r2SCAN+rVV10 run on trigonal In3Si4S3 (space group #164) finished: shear modulus = 26 GPa, Young's modulus = 64 GPa
r2SCAN+rVV10 run on LiSr4BiTe3 (space group Pmmn) finished: energy of formation = -1.66 eV per atom
r2SCAN run on orthorhombic Al2InP3 (space group #36) finished: density = 3.28 g/cm³, energy above competing phases = 3 meV/atom, cohesive energy = 3.92 eV/atom
the study of adsorption in HSE06 (starting from r2SCAN+rVV10's structures) run on monoclinic Pd2GaAlGe4Ir4Te6(100) surface (space group #4), slab: large finished: adsorption energy of CO by HSE06 = -0.42 eV
HSE06 run on rhombohedral W3TaCsO12 (space group #148) finished: volume = 16.2 Å³ per atom
r2SCAN run on LiInF4 (space group Pbcn) finished: calculated band gap = 5.22 eV
r2SCAN run on monoclinic V2SnO7 (space group #4) finished: bulk modulus = 41 GPa
r2SCAN run on Mn2Ru3Sn (space group P-3m1) finished: largest atomic moment = 3.56 μB, magnetisation = 0.00 T, size of the spin polarisation at Fermi level = 0.00 %, lead of parallel spins over the best other order = -13 meV per magnetic atom
r2SCAN+rVV10 run on tetragonal Al4NiRb2Si2 (space group #139) finished: shear modulus = 25 GPa, Young's modulus = 60 GPa
r2SCAN run on cubic Ta4Ag3O12(100) surface (space group #204) finished: surface energy = 0.90 J/m²
HSE06 run on rhombohedral ScCu3S3 (space group #148) finished: calculated band gap = 1.95 eV [measured: ScCu3S3 (trigonal, P-3): band gap = 1.86 eV (thermal gap from conductivity)]
r2SCAN run on orthorhombic Rb3AsSe4 (space group #62) finished: bulk modulus = 14 GPa
band alignment in G0W0 (on r2SCAN's bands) run on triclinic Na3LiS2O8(011) surface (space group #2) finished: ionisation energy by G0W0 at the most stable face = 7.66 eV, electron affinity by G0W0 = -1.85 eV
r2SCAN+rVV10 run on rhombohedral Al7Ga6MoSb6As7F (space group #146) finished: energy of formation = -0.27 eV per atom
r2SCAN+rVV10 run on monoclinic Na2CS3(021) surface (space group #15) finished: surface energy = 0.31 J/m²
r2SCAN run on orthorhombic PtZn34HgTe36 (space group #25) (remark: the magnetic order is undecided) finished: largest atomic moment = 0.17 μB, magnetisation = 0.00 T, size of the spin polarisation at Fermi level = 7 %, lead of parallel spins over the best other order = -1 meV per magnetic atom
r2SCAN+U run on monoclinic V5CrMg24O30 (space group #12) finished: bulk modulus = 170 GPa
r2SCAN run on rhombohedral NbUC2 (space group #166) finished: mean surface energy of the equilibrium shape = 1.64 J/m², share of the equilibrium shape on its main form of face = 100 %, flatness of the equilibrium shape = 1, elongation of the equilibrium shape = 1.06, sphericity of the equilibrium shape = 0.81, formation energy of a 5 nm particle = -0.349 eV per atom
r2SCAN, against HSE06's band edges run on monoclinic PtGe2O6 (space group #14), Cu interstitial (Cu_i) finished: defect's donor level, below the conduction-band bottom = 0.69 eV, defect's deepest level, from the nearer band edge = 1.62 eV, defect's acceptor level, above the valence-band top = 2.97 eV
r2SCAN+U run on orthorhombic V2Ni5O8 (space group #71) finished: volume = 9.7 Å³ per atom
r2SCAN run on triclinic TcW5TaO21 (space group #1) finished: density = 6.46 g/cm³, energy above competing phases = 15 meV/atom, cohesive energy = 6.31 eV/atom
r2SCAN run on cubic ordered IrGa0.5Al0.5 (space group #225) finished: density = 14.67 g/cm³, energy above competing phases = 16 meV/atom, cohesive energy = 5.89 eV/atom, states at Fermi level = 0.24 per eV per atom
r2SCAN run on orthorhombic Pt5SrP3 (space group #63) finished: volume = 17.4 Å³ per atom
r2SCAN+rVV10 run on SiSF2 (space group Amm2), (011) surface finished: surface energy = 0.15 J/m²
r2SCAN run on PrNi2Sb2 (space group P4/nmm) finished: energy of formation = -0.69 eV per atom
r2SCAN+rVV10 run on orthorhombic In8NiSe6 (space group #58) finished: shear modulus = 16 GPa, Young's modulus = 41 GPa
PBEsol run on monoclinic AlY4Te3 (space group #13) finished: net moment = 0.00 μB per atom
r2SCAN run on orthorhombic Pd3Rb2S4 (space group #69) finished: energy of formation = -0.86 eV per atom
r2SCAN+rVV10 run on monoclinic ZrScTe4(100) surface (space group #10) finished: work function = 5.66 eV
r2SCAN run on tetragonal HgHf(001) surface (space group #129) finished: surface energy = 0.75 J/m²
PBEsol run on hexagonal CrVP (space group #189) finished: energy of formation = -0.76 eV per atom
r2SCAN run on Zr4Be2Si2C7 (space group P-3m1) finished: density = 5.12 g/cm³, cohesive energy = 6.61 eV/atom, states at Fermi level = 0.209 per eV per atom